First-principles data

Langmuir–Hinshelwood step MoCl5* + B* → MoCl4* + BCl* on the (110) surface of Mo precovered with 23.2 B per nm², slab area 1.12 × 10⁻¹⁴ cm² per cell; optB88-vdW//rev-vdW-DF2 (remark: the same calculation in rev-vdW-DF2 missed its lab check on clean surfaces' barriers; the barrier may be too low, as DFT didn't follow the whole path; DFT didn't follow the whole path); Ea relative to separately adsorbed reactants: 0.38 eV
Al(CH3)2 + TiCl4 → Al(CH3)2Cl + TiCl3 reaction with all species adsorbed on Al-terminated Al3Ti(110); RPBE//rev-vdW-DF2 (remark: further bonds break past the saddle); Ea relative to separately adsorbed reactants: 0.60 eV
reaction Rh(CH2CHCHCH2)(Cp)* + H* → Rh(CH2CHCHCH2)* + CpH* on Rh(111); RPBE//rev-vdW-DF2 (remark: the saddle is only one stage's, and another may be higher; a lower path, on which other bonds change too, may exist; DFT didn't follow the whole path); Ea relative to separately adsorbed reactants: 1.46 eV
CH2CC* + O* → CHCC* + OH* on Ir(211); optB88-vdW//rev-vdW-DF2 (remark: the same calculation in rev-vdW-DF2 missed its lab check); Ea relative to separately adsorbed reactants: 2.13 eV
cyclo[C(CHCH)CHCHCHCH]_ad + O_ad → cyclo[C(CHC)CHCHCHCH]_ad + OH_ad on the (10-11) surface of Ru; rev-vdW-DF2 (remark: this method missed its lab check); Ea relative to separately adsorbed reactants: 1.36 eV
reaction of adsorbed Si2H6 with adsorbed F to give adsorbed SiH3SiH2 and HF on the Si-terminated hexagonal MoSi2(10-11) surface; optB88-vdW//rev-vdW-DF2 (remark: the same calculation in rev-vdW-DF2 missed its lab check); Ea relative to separately adsorbed reactants: 1.77 eV
CH3N(CH2)CHC(CH2)O* + O* → CH2N(CH2)CHC(CH2)O* + OH* on Cu(111); r2SCAN+rVV10//rev-vdW-DF2 (remark: the same calculation in rev-vdW-DF2 missed its lab check); Ea relative to separately adsorbed reactants: 0.58 eV
reaction of adsorbed TaCl2 with adsorbed H to form adsorbed TaCl and adsorbed HCl on the Al-terminated (110) facet of Al3Ta; r2SCAN+rVV10//rev-vdW-DF2 (remark: the same calculation in rev-vdW-DF2 missed its lab check; only an estimate, as no saddle converged); Ea relative to separately adsorbed reactants: 2.03 eV
C2H5* + O* → CH3CH* + OH* on Pt(111); RPBE//rev-vdW-DF2; Ea relative to separately adsorbed reactants: 1.37 eV
the reaction NH2* + O* → NH* + OH* on N-terminated ε-TaN(10-11); rev-vdW-DF2 (remark: this method missed its lab check; the barrier may be too low, as DFT didn't follow the whole path; a much lower path may exist); Ea relative to separately adsorbed reactants: 1.39 eV
the reaction Ni(dmap)2* + H* → Ni(dmap)* + Hdmap* on Ni/Si-terminated NiSi(111), Hdmap: 1-dimethylamino-2-propanol, dmap: 1-dimethylamino-2-propoxide; rev-vdW-DF2 (remark: this method missed its lab check; the saddle is only one stage's, and another may be higher; DFT didn't follow the whole path); Ea relative to separately adsorbed reactants: 1.04 eV
Langmuir–Hinshelwood step Ru(OH)* + H* → Ru* + H2O* on Al-terminated RuAl(100); rev-vdW-DF2 (remark: this method missed its lab check; a lower path, on which other bonds change too, may exist); Ea relative to separately adsorbed reactants: 1.21 eV
the reaction CH3CH* + O* → CH2CH* + OH* on Co(0001); r2SCAN+rVV10//rev-vdW-DF2 (remark: the same calculation in rev-vdW-DF2 missed its lab check); Ea relative to separately adsorbed reactants: 1.13 eV
the reaction Ni(Me-amd)2* + H* → Ni(Me-amd)* + HMe-amd* on Al/Ni-terminated NiAl(110), HMe-amd: N,N'-dimethylacetamidine, Me-amd: N,N'-dimethylacetamidinate; RPBE//rev-vdW-DF2 (remark: the saddle is only one stage's, and another may be higher; DFT didn't follow the whole path); Ea relative to separately adsorbed reactants: 1.40 eV
step from NH3* + Cl* to NH2* + HCl* on the C49-TiSi2(021) slab terminated by silicon (axes chosen so that b > c > a); r2SCAN+rVV10//rev-vdW-DF2 (remark: the same calculation in rev-vdW-DF2 missed its lab check); Ea relative to separately adsorbed reactants: 1.13 eV